DFT results

r2SCAN + T-matrix and Boltzmann transport predicts that a Ba_{Si} center in 4H-silicon carbide (polytype 4H, cubic (k) Si site, charge state -2, N_def = 1E20 cm^-3, direction-averaged, carrier scattering of phonons omitted) (remark: this method missed its lab check on dopants that give free carriers; the defect's scattering is probably a little low) has a lattice thermal conductivity reduction at 300 K of 71 % and an added lattice thermal resistivity Δ(1/κL) at 300 K of 5.7 m K/kW.
PBEsol (partly with r2SCAN force constants) + T-matrix and Boltzmann transport predicts that a W_{Al} center in alpha-alumina (defects of charge +3 at 1×10²⁰ cm⁻³, no scattering by free electrons or holes, mean over crystal directions) (remark: the same calculation in r2SCAN missed its lab check on dopants that give free carriers; the defect's scattering is probably a little low) has a lattice thermal conductivity reduction at 300 K of 40 % and an added lattice thermal resistivity Δ(1/κL) at 300 K of 18 m K/kW.
r2SCAN + T-matrix and Boltzmann transport gives Hg on Ga's site in wurtzite GaN in P63mc (charge -1, no free-carrier scattering, 1e20 defects/cm³, averaged over directions) (remark: this method missed its lab check on dopants that give free carriers; the defect's scattering is probably a little low) a lattice thermal conductivity reduction at 300 K of 62 % and an added lattice thermal resistivity Δ(1/κL) at 300 K of 6.7 m K/kW.
r2SCAN + T-matrix and Boltzmann transport gives As on Ga's site in beta-Ga2O3 in C2/m (octahedral Ga site, neutral, 1e20 defects/cm³, averaged over directions) (remark: this method missed its lab check; probably a little high, from the phonon mesh) a lattice thermal conductivity reduction at 300 K of 12 % and an added lattice thermal resistivity Δ(1/κL) at 300 K of 7.0 m K/kW.
r2SCAN + T-matrix and Boltzmann transport gives C on Ga's site in zinc-blende GaAs in F-43m (charge -1, no free-carrier scattering, 1e20 defects/cm³) (remark: this method missed its lab check on dopants that give free carriers; the defect's scattering is probably a little low) a lattice thermal conductivity reduction at 300 K of 49 % and an added lattice thermal resistivity Δ(1/κL) at 300 K of 23 m K/kW.
r2SCAN + T-matrix and Boltzmann transport predicts that interstitial Si in zinc-blende AlP in F-43m (charge +2, no free-carrier scattering, 1e20 defects/cm³) (remark: this method missed its lab check on dopants that give free carriers; the defect's scattering is probably a little low; rough, as an atom is too loosely held to be harmonic) has a lattice thermal conductivity reduction at 300 K of 63 % and an added lattice thermal resistivity Δ(1/κL) at 300 K of 16 m K/kW.
PBEsol (partly with r2SCAN force constants) + T-matrix and Boltzmann transport gives Ti on B's site in zinc-blende BP in F-43m (charge +1, Ti relaxed off the site, no free-carrier scattering, 1e20 defects/cm³) (remark: the same calculation in r2SCAN missed its lab check on dopants that give free carriers; from a small supercell, whose images affect the defect strongly) a lattice thermal conductivity reduction at 300 K of 70 % and an added lattice thermal resistivity Δ(1/κL) at 300 K of 4.7 m K/kW.
HSE06 (partly with r2SCAN force constants) + T-matrix and Boltzmann transport predicts that a Si_{i} center in ZB indium phosphide (defects of charge +2 at 1 × 10²⁰ cm⁻³, no scattering by free electrons or holes) (remark: the same calculation in r2SCAN missed its lab check on dopants that give free carriers; the defect's scattering is probably a little low) has a lattice thermal conductivity reduction at 300 K of 59 % and an added lattice thermal resistivity Δ(1/κL) at 300 K of 20 m K/kW.
PBEsol (partly with r2SCAN force constants) + T-matrix and Boltzmann transport gives a Zn_{Ga} center in cubic gallium phosphide (defects of charge -1 at 1 × 10²⁰ cm⁻³, no scattering by free electrons or holes) (remark: the same calculation in r2SCAN missed its lab check on dopants that give free carriers; the defect's scattering is probably a little low) a lattice thermal conductivity reduction at 300 K of 11 % and an added lattice thermal resistivity Δ(1/κL) at 300 K of 1.3 m K/kW.
r2SCAN + T-matrix and Boltzmann transport predicts that a Mn substitutional in C in Fd-3m (q = +1, S = 2/2, without phonon–carrier scattering, n_def = 1×10²⁰ cm⁻³) (remark: this method missed its lab check on dopants that give free carriers; leaves out scattering by the defect's spin or reorientation) has a lattice thermal conductivity reduction at 300 K of 75 % and an added lattice thermal resistivity Δ(1/κL) at 300 K of 1.3 m K/kW.
r2SCAN + T-matrix and Boltzmann transport gives a vanadium dopant on a Si site in zinc-blende GeSi in #216 (ordered approximant, q = -1 defect with 2 unpaired e⁻, 1E20 defects/cc, free-carrier scattering not included) (remark: this method missed its lab check on dopants that give free carriers; leaves out scattering by the defect's spin or reorientation; the real, disordered material conducts heat much less well) a lattice thermal conductivity reduction at 300 K of 60 % and an added lattice thermal resistivity Δ(1/κL) at 300 K of 12 m K/kW.
PBEsol (partly with r2SCAN force constants) + T-matrix and Boltzmann transport gives a Cr_{Ga} center in indium gallium zinc oxide in #160 (ordered cell, q = +1, 2 unpaired spins, no phonon-electron scattering, n_def = 1e20 cm⁻³, isotropic average) (remark: the same calculation in r2SCAN missed its lab check on dopants that give free carriers; the defect's scattering is probably a little low; leaves out scattering by the defect's spin or reorientation; the real, disordered material conducts heat much less well; probably a little high, from the phonon mesh) a lattice thermal conductivity reduction at 300 K of 3.8 % and an added lattice thermal resistivity Δ(1/κL) at 300 K of 1.7 m K/kW.